Crystal & System & Functional & Remark & Result \\
\hline
gold(001)–B-type pentoxide-type tantalum pentoxide (100) interface & - & r2SCAN+rVV10 & this method failed a lab check: a work of adhesion's change between two substrates & work of separation 0.65 J/m²; work of adhesion (at most twice the metal's surface energy) 0.65 J/m²; contact angle 122 degrees \\
beryllium/zinc sulfide (001) Schottky junction & - & r²SCAN & - & interface energy 1.35 J/m² \\
lanthanum(001)–WSi-terminated W5Si3-type pentatungsten trisilicide (110) interface & - & r2SCAN+rVV10 & this method failed its lab check & work of separation 3.07 J/m²; work of adhesion (at most twice the metal's surface energy) 1.68 J/m²; contact angle 0 degrees \\
P-3m1 BaMg2As2(0001) covered by Pm-3m TmAu(111) & - & r2SCAN+rVV10 with HSE06 band edges & this method failed a lab check: a barrier's change between two metals on one substrate; 4f levels left out & electron barrier 0.25 eV; hole barrier 1.33 eV \\
film of Pm-3m nickel monoaluminide (110) on F-43m indium antimonide (110) & - & r2SCAN+rVV10 & this method failed a lab check: work of separation & work of separation 1.30 J/m² \\
2D heterostructure tungsten ditelluride/W0.75Mo0.25Se2 & - & r2SCAN+rVV10 with HSE06 band edges & - & electron barrier from the lower sheet into the upper 0.008 eV \\
P-6m2 TaN(10-11) on P4/nmm CaHCl(001) & - & r2SCAN+rVV10 & this method failed a lab check: work of separation & work of separation 0.97 J/m² \\
titanium diantimonide/SiGe(110) Schottky junction & - & r²SCAN & - & interface energy 0.96 J/m² \\
indium(101)–rutile-type tin dioxide (100) interface & - & r2SCAN+rVV10 & - & spacing 2.33 Å \\
monolayer BiOCl on NbS2 & - & r2SCAN+rVV10 & - & unrelaxed work of separation 0.231 J/m²; spacing 3.218 Å; work function of the contact 6.280 eV; change of vacuum level on adding the sheet -0.071 eV \\
amorphous Si2Ta2O9 on SiGe3 & - & r²SCAN & a learned potential made the glass; this method failed its lab check & insulator density 4.570 g/cm³; insulator's optical permittivity 2.940 \\
TaNi2/Ga2AsSb(110) Schottky junction & - & r2SCAN with HSE06 band edges & this method failed its lab check & electron barrier -0.03 eV; hole barrier 0.44 eV \\
Ga in place of Si at the interface of CoSi2(001) on Si(001), sevenfold & 1.69×10¹⁴ per cm² & r²SCAN & another sort of site lies lower; a nearly equal site gives another shift; the contact is strongly strained; an idealized interface; this method failed its lab check & segregation energy (from the interior of Si) -0.52 eV; segregation energy (from the interior of CoSi2) -0.41 eV; partition energy (inside CoSi2 less inside Si) -0.11 eV \\
amorphous SiO2/largely crystalline HfO2 with a layer of Sc-Be oxide containing 75% Sc and 25% Be & - & r2SCAN with HSE06's opening & a learned potential made the glass & calculated slab gap 5.123 eV \\
Mg3Fe on amorphous HfSiO4 & - & r2SCAN with HSE06 band edges & a learned potential made the glass; doubtful & hole barrier 5.165 eV \\
film of F-43m zinc selenide (110) on P21/c lanthanum disilicate (011) & - & r2SCAN+rVV10 & - & work of separation 0.71 J/m²; shortest distance across 1.99 Å; interface dipole 2.70 eV \\
F-43m aluminum antimonide (100) covered by I-42m copper tungsten sulfide (001) & - & r2SCAN+rVV10 with HSE06 band edges & - & valence offset (film less substrate) -1.78 eV; conduction offset (film less substrate) -1.03 eV \\
Pmmn RuB2(001) on R-3 BaSnF6(11-20) & - & r2SCAN+rVV10 & this method failed a lab check: work of separation & work of separation 0.55 J/m² \\
ZrRu/aluminum nitride (000-1) Schottky junction & - & r2SCAN with HSE06 band edges & this method failed its lab check & electron barrier 2.25 eV; hole barrier 3.36 eV \\
vanadium(110)–rock salt-type magnesium oxide (001) interface & - & r2SCAN+rVV10 & this method failed a lab check: a work of adhesion's change between two substrates & work of separation 1.14 J/m²; work of adhesion (at most twice the metal's surface energy) 1.14 J/m²; contact angle 128 degrees \\
Yb3Ge5/6H-SiC(000-1) Schottky junction & - & r2SCAN with HSE06 band edges & this method failed its lab check & electron barrier 2.27 eV; hole barrier 0.64 eV \\
film of Pm-3m ZrIr3(100) on F-43m HoNiSb(100) & - & r2SCAN+rVV10 & - & shortest distance across 2.44 Å; interface dipole 1.33 eV \\
P3121 GeO2(10-10) on Im-3m W(110) & - & r2SCAN+rVV10 & this method missed its lab check & static permittivity of the film along the normal 6.42 \\
film of Pm-3m PrCd(100) on P63mc lead iodide (0001) [4H polytype] & - & r2SCAN+rVV10 & this method failed a lab check: work of separation & work of separation 1.28 J/m² \\
film of P42/mnm ruthenium dioxide (100) on I4/mmm lanthanum oxytelluride (103) & - & r2SCAN+rVV10 & this method failed a lab check: work of separation & work of separation 1.47 J/m² \\
nickel monoaluminide (110)–orthorhombic perovskite-type calcium zirconate (001) interface & - & r2SCAN+rVV10 & this method failed a lab check: a work of adhesion's change between two substrates & work of separation 1.40 J/m²; work of adhesion (at most twice the metal's surface energy) 1.40 J/m²; contact angle 107 degrees \\
I-42d CuInTe2(001) on F-43m AgI(100), fit 2 & - & r2SCAN+rVV10 with HSE06 band edges & not checked against measurements & valence offset (film less substrate) 0.54 eV; conduction offset (film less substrate) -0.90 eV \\
Pb3Tc/a-HfO2 & - & r²SCAN & a learned potential made the glass; this method failed a lab check: effective work function on HfO₂ & effective work function 4.094 eV \\
film of Fm-3m aluminum(111) on P63/mmc MgMoN2(0001) & - & r2SCAN+rVV10 & - & shortest distance across 2.96 Å; interface dipole 0.80 eV \\
Fd-3m NdMg2(100) on P4/mmm CoPt(001) & - & r2SCAN+rVV10 & - & work of separation 3.67 J/m²; shortest distance across 2.61 Å; contact potential -2.24 eV \\
F interstitial at the Ti(0001)/4H-SiC(0001) interface & 3.05×10¹⁴ per cm² & r²SCAN & the contact is strongly strained; a lone dopant may differ; an idealized interface; this method failed its lab check on Si and Ge & energy relative to the main interface site (as an interstitial, in the interior of 4H-SiC) 6.15 eV; energy relative to the main interface site (as an interstitial, in the interface) 0.00 eV; energy relative to the main interface site (as an interstitial, in the interior of Ti) 0.16 eV \\
Pmn21 copper zinc silicon sulfide (010) covered by R-3m cadmium cyanamide (11-20) & - & r2SCAN+rVV10 with HSE06 band edges & - & valence offset (film less substrate) -0.57 eV; conduction offset (film less substrate) 0.33 eV \\